DFT results

r2SCAN+rVV10 with HSE06 band edges run on CuAlO2(10-10) [P63/mmc] grown on RbLaS2(0001) [R-3m] finished: valence band offset of the film with respect to the substrate = -2.78 eV, conduction band offset of the film with respect to the substrate = -2.71 eV
r2SCAN+rVV10 with HSE06 band edges run on AlNbO4(001) [C2/m] grown on Ge2Sb2Te5(0001) [P-3m1] finished: valence band offset of the film with respect to the substrate = -3.64 eV, conduction band offset of the film with respect to the substrate = 1.15 eV